Computed values

We ran HSE06 on r²SCAN+rVV10 geometries on antiparallel bilayer GeI2 with AbC AcB stacking (bottom-up stacking notation, uppercase anions) (remark: not checked against measurements) and found that its calculated band gap is 2.71 eV.

When one impact of a neutral 25 eV Ar atom on uncovered (-111) face of HfO2 in the monoclinic phase (along the normal, aimed 0.1 Å from the highest Hf atom, closest distance of the line 1.69 Å to O at the top and 0.10 Å to Hf 0.9 Å below the top, with the slab at 0 K) is calculated with r²SCAN molecular dynamics (remark: not checked against measurements; the total energy wasn't well conserved; one trajectory, not a mean), the kinetic energy of the reflected Ar is 11.40 eV and the share of its energy that the reflected Ar keeps is 45.6 %.

When hydrogen interstitial (H_i) in amorphous In-Si oxide with In:Si = 5:1 (sample-averaged) is calculated with r²SCAN (remark: a learned potential made the glass; not checked against measurements; the RPA puts such levels lower in energy), the transition level below conduction band (+1/-1, between each charge's most stable site, counting only the hydride at -1) is -1.13 eV.

We ran ωB97M-V without VV10//ωB97X-D3(BJ) on gaseous Y(NMe2)3 (name: tris(dimethylamido)yttrium) and found that its dipole moment is 0.66 D.

We ran r²SCAN on an O atom (bonded to 1 In and 2 Ga; 3.90 Å from the defect) at interstitial H (charge -1; as H on metal; nearest metals Zn at 1.6 Å, Ga at 1.8 Å, Ga at 2.4 Å, Ga at 2.8 Å and Ga at 2.9 Å) in amorphous In-Ga-Zn oxide (In:Ga:Zn = 1:4:1) (remark: such values missed their lab check; a learned potential made the glass; usually not the lowest form at this charge; includes a lasting rearrangement of the glass) and found that its quadrupole coupling C_Q of ¹⁷O is 4.55 MHz and its field-gradient asymmetry η is 0.23.

When a Zn atom (bonded to 4 O at 1.94 to 2.04 Å) in amorphous In-Ga-Zn oxide (In:Ga:Zn = 3:2:1) (defect-free, quenched sample 6) is calculated with HSE06 on r²SCAN geometries (remark: such values missed their lab check; a learned potential made the glass), the quadrupole coupling C_Q of ⁶⁷Zn is -9.7 MHz.

When a short-circuited TiN(111)/Hf0.5Zr0.5O2(001)/TiN(111) capacitor with a polar Pca2_1 film and Ti-terminated electrodes (8 cation planes thick, ordered alloy, rock-salt TiN strained to fit the film, abrupt single-domain model, polarization counted from cubic fluorite, with W in place of the metal of the electrode's first plane at its top interface, polarized away from the top interface, at the interface that the polarization points away from) is calculated with r²SCAN+rVV10 (remark: not checked against measurements; the film became distorted at an interface), the areal density of contacts from the film's Hf to the electrode's W is 13.9 per nm², the shortest length of contacts from the film's Hf to the electrode's W is 2.92 Å and the mean length of contacts from the film's Hf to the electrode's W is 3.42 Å.

We ran rev-vdW-DF2//r²SCAN+rVV10 on the etch step (*Ge)2(*GeH)Ge• + SF4(g) → (*Ge)2(*GeH)GeF + SF3(g) (the dangling bond taking F from SF4) on H/Ge(100)-(2×1) with H-Ge-Ge-H dimers (1.28 nm² surface cell) (remark: not checked against measurements; a structure isn't fully relaxed) and found that its reaction energy (from the separated reactants to the separated products) is -0.75 eV and its desorption energy of the gaseous product is 0.56 eV.

We ran ωB97X-D3(BJ) on the gas-phase reaction B(CH3)3 + N2H4 → B(CH3)2(NHNH2) + CH4 and found that its reaction entropy at 298 K and 1 bar is -22.9 J/(mol K) and its zero-point contribution to the reaction enthalpy is 1.6 kJ/mol.

When a Ga atom (neighbours O at 1.87, 1.92 and 1.93 Å; H at 1.56 Å; nearest metal Ga at 3.04 Å; 1.56 Å from the defect) at an O vacancy with one H 2.9 Å away (charge -1; as H on metal; the missing O was bonded to 3 Ga; the metals nearest to the vacant site are Ga at 1.6 Å, Ga at 1.6 Å, Ga at 2.1 Å, Ga at 3.4 Å and Ga at 3.4 Å) in amorphous ternary oxide containing gallium and zinc in a mole ratio of 5 to 1 is calculated with r²SCAN (remark: such values missed their lab check; a learned potential made the glass; metals trap two of the electrons), the quadrupole coupling C_Q of ⁷¹Ga is -28.6 MHz and the field-gradient asymmetry η is 0.57.

When an added F atom (bonded to 3 Mo at 2.20 Å; 1.9 Å into the monolayer MoS2 from the interface) at an S vacancy with added 2 F (charge 0; 0.8 Å into the monolayer MoS2 from the interface) in a stack of monolayer MoS2 capped with amorphous SiO2 is calculated with HSE06 ΔSCF on HSE06+D3(BJ) geometries (remark: atoms' shifts narrowly missed their lab check; one small model of the interface), the core-level F 1s binding energy (from the valence band maximum of monolayer MoS2, calibrated to one measured line) is 684.55 eV.

We ran transition-state theory on HSE06-D3(BJ)//r²SCAN+rVV10 with a ωB97M-V cluster correction on the reaction O-InEt2* + NH3 → O-InEt(NH2)* + C2H6 (co-reactant's ligand exchange; following O-H* + InEt3 → O-InEt2* + C2H6; the grafted In is bonded to one O and one OH of the surface) on α-cristobalite SiO2(101) with 4.9 single silanols per nm² (1.63 nm² cell) (remark: r2SCAN+rVV10 missed its lab check on barriers; a lower path may exist) and found that its log10 of the rate of crossing the barrier in s⁻¹ (from the gas at 1 Torr, per free site, 100 °C) is -3.5, its log10 of the rate of crossing the barrier in s⁻¹ (from the gas at 1 Torr, per free site, 200 °C) is -2.2, its log10 of the rate of crossing the barrier in s⁻¹ (from the gas at 1 Torr, per free site, 300 °C) is -1.3, its log10 of the rate of crossing the barrier in s⁻¹ (from the gas at 1 Torr, per free site, 400 °C) is -0.7, its log10 of the rate constant of crossing the barrier in s⁻¹ (from the adsorbed state, 100 °C) is -2.8 and its log10 of the rate constant of crossing the barrier in s⁻¹ (from the adsorbed state, 200 °C) is 0.5.